Within r2SCAN+rVV10, bare TaC(100) is found to have a d-band centre of top-layer Ta with respect to E$_F$ of 0.70 eV.

the tantalum (110) surface with a quarter of its top-layer atoms replaced by indium was studied in r2SCAN+rVV10 (remark: the added element's arrangement is assumed), where its d-band centre of top-layer Ta with respect to E$_F$ equals 1.18 eV.